Calculations on a 4-atom Mo cluster on bare rutile TiO2(110) (lowest heaped or upright form) with r2SCAN+rVV10 (remark: depends on the slab's thickness) yield a minimum Mo–Mo distance within the cluster of 2.18 Å, a shortest adsorbate–O(surface) distance of 2.05 Å, a Bader net charge on the supported cluster (positive = electron-deficient) of 2.14 e, a net Hirshfeld spin moment of the cluster of 0.0 μ_B and a cluster adhesion energy referenced to the unrelaxed gas-phase cluster in its supported shape (positive means bound) of 7.77 eV.
Calculations on Mo5/Cu(111) (lowest heaped or upright form) with r2SCAN+rVV10 yield a minimum Mo–Mo distance within the cluster of 2.28 Å, a shortest adsorbate–Cu(surface) distance of 2.55 Å, a Bader net charge on the supported cluster (positive = electron-deficient) of 1.11 e, a net Hirshfeld spin moment of the cluster of 0.0 μ_B and a cluster adhesion energy referenced to the unrelaxed gas-phase cluster in its supported shape (positive means bound) of 9.68 eV.
With r2SCAN+rVV10, we obtain for a 6-atom molybdenum nucleus on the surface of monolayer MoS$_{2}$ (lowest heaped or upright form) a minimum Mo–Mo distance within the cluster of 2.37 Å, a shortest adsorbate–S(surface) distance of 2.28 Å, a Bader net charge on the supported cluster (positive = electron-deficient) of 1.74 e, a net Hirshfeld spin moment of the cluster of 1.5 μ_B and a cluster adhesion energy referenced to the unrelaxed gas-phase cluster in its supported shape (positive means bound) of 6.77 eV.
Calculations on a 6-atom Mo cluster on monolayer WSe2 (lowest flat-lying form) with r2SCAN+rVV10 (remark: the program warned about an electronic state) yield a minimum Mo–Mo distance within the cluster of 2.12 Å, a shortest adsorbate–Se(surface) distance of 2.52 Å, a Bader net charge on the supported cluster (positive = electron-deficient) of 1.06 e, a net Hirshfeld spin moment of the cluster of 0.5 μ_B and a cluster adhesion energy referenced to the unrelaxed gas-phase cluster in its supported shape (positive means bound) of 3.58 eV.
Calculations on Mo_6/TiN(100) (clean surface) (lowest heaped or upright form) with r2SCAN+rVV10 yield a minimum Mo–Mo distance within the cluster of 2.17 Å, a shortest adsorbate–N(surface) distance of 2.04 Å, a Bader net charge on the supported cluster (positive = electron-deficient) of 0.23 e, a net Hirshfeld spin moment of the cluster of 0.0 μ_B and a cluster adhesion energy referenced to the unrelaxed gas-phase cluster in its supported shape (positive means bound) of 11.00 eV.
With r2SCAN+rVV10, we obtain for Mo3/H-Si(110), with one H on every top Si atom (lowest form found, including any reaction with the surface) (remark: it reacts with the surface, and a lower structure may well be missing) a minimum Mo–Mo distance within the cluster of 2.27 Å, a shortest adsorbate–H(surface) distance of 1.71 Å, a net Hirshfeld spin moment of the cluster of 0.0 μ_B and a cluster adhesion energy referenced to the unrelaxed gas-phase cluster in its supported shape (positive means bound) of 7.19 eV.
Calculations on Mo4/Ti(0001) (lowest heaped or upright form) with PBEsol (remark: includes a change of the slab's own moment; the program warned about an electronic state; the slab's magnetism may be an artefact) yield a minimum Mo–Mo distance within the cluster of 2.30 Å, a shortest adsorbate–Ti(surface) distance of 2.55 Å, a net Hirshfeld spin moment of the cluster of 0.0 μ_B and a cluster adhesion energy referenced to the unrelaxed gas-phase cluster in its supported shape (positive means bound) of 13.50 eV.
With r2SCAN+rVV10, we obtain for Mo_2 supported on hydroxylated α-Al$_{2}$O$_{3}$ (0001) with 15.3 bridging OH/nm² (lowest flat-lying form) (remark: the flat form isn't level) a minimum Mo–Mo distance within the cluster of 2.01 Å, a shortest adsorbate–O(surface) distance of 2.27 Å, a Bader net charge on the supported cluster (positive = electron-deficient) of 0.07 e, a net Hirshfeld spin moment of the cluster of 0.1 μ_B and a cluster adhesion energy referenced to the unrelaxed gas-phase cluster in its supported shape (positive means bound) of 1.13 eV.